Computed values

Cs2CrVF6 (space group I4/mmm)
functional: r2SCAN
magnetization M: 0.00 Bohr magnetons per atom